Simulation summary

TiN(111), with a full layer of O in the places of the next N, removal of one surface atom as Ti(g), surface unit cell of 0.93 nm² by r2SCAN+rVV10 (remark: not checked against measurements; an upper bound) -> ΔE_removal at the most favorable site found, with any ligands drawn from the surface 8.48 eV
initially bare AlN(10-10), after adsorbing 19.4 F per nm², removal of one surface atom as AlF3(g), 0.93 nm² cell by HSE06//r2SCAN+rVV10 (remark: not checked against measurements; a rebuilt layer, which a real surface needn't reach; an upper bound) -> ΔE_removal at the most favorable site found, with any ligands drawn from the surface 2.46 eV
α-cristobalite SiO2(101) surface carrying 4.9 fluorine atoms per nm² that has then adsorbed 3.7 HF per nm², removal of one surface atom as H2O(g), surface unit cell of 1.63 nm² by HSE06//r2SCAN+rVV10 (remark: not checked against measurements; a rebuilt layer, which a real surface needn't reach; an upper bound) -> ΔE_removal at the most favorable site found, with any ligands drawn from the surface 0.07 eV
Cl-covered Ag(111) at a coverage of 4.6 Cl atoms/nm², starting from the clean surface, removal of one surface atom as Ag(g), surface unit cell of 0.86 nm² by rev-vdW-DF2//r2SCAN+rVV10 (remark: not checked against measurements; an upper bound) -> ΔE_removal at the most favorable site found, with any ligands drawn from the surface 3.07 eV
initially clean Si(100)-p(2×2) with buckled dimers after adsorption of 3.4 HF molecules per nm², removal of one surface atom as SiF(g), surface unit cell of 1.18 nm² by RPBE//r2SCAN+rVV10 (remark: not checked against measurements; an upper bound) -> ΔE_removal at the most favorable site found, with any ligands drawn from the surface 5.31 eV
surface-hydroxylated hexagonal La2O3(0001) with a rearranged, OH-bearing structure, after replacement of 7.5 × 10¹⁴ OH/cm² with Br, removal of one surface atom as LaBr3(g), surface unit cell of 1.20 nm² by rev-vdW-DF2//r2SCAN+rVV10 (remark: not checked against measurements; a rebuilt layer, which a real surface needn't reach; an upper bound) -> ΔE_removal at the most favorable site found, with any ligands drawn from the surface 5.77 eV
initially clean amorphous InGaZnO4 with 6.0 O atoms per nm² each replaced by 2 F, removal of one surface atom as InF3(g), surface unit cell of 1.16 nm² by RPBE//r2SCAN+rVV10 (remark: not checked against measurements; an upper bound; one patch of a glass that a learned potential made) -> ΔE_removal at the most favorable site found, with any ligands drawn from the surface 3.52 eV
O-covered Ru(10-10) at a coverage of 8.7 O atoms/nm², starting from the clean surface, removal of one surface atom as RuO4(g), surface unit cell of 0.92 nm² by r2SCAN+rVV10 (remark: not checked against measurements; an upper bound; r2SCAN+rVV10's magnetism here may be an artefact) -> ΔE_removal at the most favorable site found, with any ligands drawn from the surface 9.53 eV
hydroxylated α-Al2O3(0001) with 15.3 bridge-bonded OH per nm², after HF adsorption of 2.9 per nm², removal of one surface atom as AlF3(g), surface unit cell of 1.37 nm² by rev-vdW-DF2//r2SCAN+rVV10 (remark: not checked against measurements; a rebuilt layer, which a real surface needn't reach; an upper bound) -> ΔE_removal at the most favorable site found, with any ligands drawn from the surface 7.01 eV
initially bare amorphous HfO2, after adsorbing 10.0 HF per nm², removal of one surface atom as HfF4(g), 1.20 nm² cell by RPBE//r2SCAN+rVV10 (remark: not checked against measurements; a rebuilt layer, which a real surface needn't reach; an upper bound; one patch of a glass that a learned potential made) -> ΔE_removal at the most favorable site found, with any ligands drawn from the surface 0.86 eV
reconstruction of the clean β-phase Ga2O3 (010) face, decorated with 2.9 hydrogen adatoms per nm², removal of one surface atom as H2O(g), surface unit cell of 1.37 nm² by HSE06//r2SCAN+rVV10 (remark: not checked against measurements; a rebuilt layer, which a real surface needn't reach; an upper bound) -> ΔE_removal at the most favorable site found, with any ligands drawn from the surface 2.30 eV
hydroxylated rutile SnO2(110), with 4.7 terminal OH and 4.7 bridging OH per nm², after adsorbing 6.2 HF per nm², removal of one surface atom as H2O(g), 1.29 nm² cell by r2SCAN+rVV10 (remark: not checked against measurements; an upper bound; sensitive to the slab's thickness) -> ΔE_removal at the most favorable site found, with any ligands drawn from the surface 0.86 eV
4H-SiC(0001), with one H on each top Si atom, after adsorbing 4.1 H per nm², removal of one surface atom as SiH4(g), surface unit cell of 0.98 nm² by RPBE//r2SCAN+rVV10 (remark: not checked against measurements; a rebuilt layer, which a real surface needn't reach; an upper bound; on the hexagonally stacked one of this polytype's two terraces) -> ΔE_removal at the most favorable site found, with any ligands drawn from the surface 1.27 eV
initially bare Si0.5Ge0.5(100), with buckled dimers (p(2×2)), after adsorbing 13.1 F per nm², removal of one surface atom as SiF4(g), surface unit cell of 1.23 nm² by r2SCAN+rVV10 (remark: not checked against measurements; a rebuilt layer, which a real surface needn't reach; an upper bound; one random arrangement of the alloy) -> ΔE_removal at the most favorable site found, with any ligands drawn from the surface 1.31 eV
initially clean diamond(100)-(2×1) with symmetric dimers after adsorption of 11.9 F atoms per nm², removal of one surface atom as CF4(g), surface unit cell of 1.01 nm² by HSE06//r2SCAN+rVV10 (remark: not checked against measurements; an upper bound; r2SCAN+rVV10's magnetism here may be an artefact) -> ΔE_removal at the most favorable site found, with any ligands drawn from the surface 7.26 eV
initially unpassivated InP(110) with fluorine adsorbed to an areal density of 5.4 atoms/nm², removal of one surface atom as In(g), surface unit cell of 1.47 nm² by r2SCAN+rVV10 (remark: not checked against measurements; a rebuilt layer, which a real surface needn't reach; an upper bound) -> ΔE_removal at the most favorable site found, with any ligands drawn from the surface 5.56 eV
3.0 HF/nm² adsorbed on hydroxylated monoclinic ZrO2(-111) with an initial bridging-OH coverage of 4.5 nm⁻², removal of one surface atom as H2O(g), surface unit cell of 1.33 nm² by r2SCAN+rVV10 (remark: not checked against measurements; a rebuilt layer, which a real surface needn't reach; an upper bound) -> ΔE_removal at the most favorable site found, with any ligands drawn from the surface 1.24 eV
O-covered Al(100) at a coverage of 3.1 O atoms/nm², starting from the clean surface, removal of one surface atom as Al(g), surface unit cell of 1.27 nm² by RPBE//r2SCAN+rVV10 (remark: not checked against measurements; a rebuilt layer, which a real surface needn't reach; an upper bound) -> ΔE_removal at the most favorable site found, with any ligands drawn from the surface 3.58 eV
Cl-covered Ir(111) at a coverage of 5.2 Cl atoms/nm², starting from the clean surface, removal of one surface atom as Ir(g), surface unit cell of 0.76 nm² by RPBE//r2SCAN+rVV10 (remark: not checked against measurements; an upper bound) -> ΔE_removal at the most favorable site found, with any ligands drawn from the surface 6.65 eV
otherwise bare Y2O3(111) slab in the bixbyite structure carrying 9.3 adsorbed HCl per nm², removal of one surface atom as H2O(g), surface unit cell of 1.94 nm² by RPBE//r2SCAN+rVV10 (remark: not checked against measurements; a rebuilt layer, which a real surface needn't reach; an upper bound) -> ΔE_removal at the most favorable site found, with any ligands drawn from the surface 0.57 eV
initially clean Ge(100)-p(2×2) with buckled dimers after adsorption of 12.5 F atoms per nm², removal of one surface atom as GeF4(g), surface unit cell of 1.28 nm² by RPBE//r2SCAN+rVV10 (remark: not checked against measurements; a rebuilt layer, which a real surface needn't reach; an upper bound) -> ΔE_removal at the most favorable site found, with any ligands drawn from the surface 0.15 eV
initially bare Ni(111), after adsorbing 19.2 H per nm², removal of one surface atom as Ni(g), 0.62 nm² cell by rev-vdW-DF2//r2SCAN+rVV10 (remark: not checked against measurements; an upper bound; its electronic state is in doubt) -> ΔE_removal at the most favorable site found, with any ligands drawn from the surface 6.19 eV
bare anatase TiO2(101) after bromine-for-oxygen substitution (1.7 O nm⁻² replaced, Br:O exchange ratio 2:1), removal of one surface atom as TiBr4(g), surface unit cell of 1.16 nm² by rev-vdW-DF2//r2SCAN+rVV10 (remark: not checked against measurements; an upper bound) -> ΔE_removal at the most favorable site found, with any ligands drawn from the surface 5.97 eV
initially bare Pt(110), after adsorbing 4.6 Cl per nm², removal of one surface atom as PtCl4(g), 0.87 nm² cell by rev-vdW-DF2//r2SCAN+rVV10 (remark: not checked against measurements; an upper bound; its electronic state is in doubt; r2SCAN+rVV10's magnetism here may be an artefact) -> ΔE_removal at the most favorable site found, with any ligands drawn from the surface 8.16 eV